Simulation summary

Ti<sub>2</sub>SnN (titanium tin nitride) (#194), (0001) surface plane by r²SCAN → surface energy 1.66 J/m^2
Li-Y-Ru compound LiY<sub>2</sub>Ru (#38), (100) surface plane by r2SCAN+rVV10 → surface energy 0.75 J/m^2
LaRu<sub>2</sub>Ge<sub>2</sub> (lanthanum ruthenium germanide) (#139), (001) surface plane by r²SCAN → surface energy 1.15 J/m^2
tetragonal Ruddlesden-Popper Sr<sub>3</sub>Hf<sub>2</sub>O<sub>7</sub> (#139), (110) surface plane by r²SCAN → surface energy 1.16 J/m^2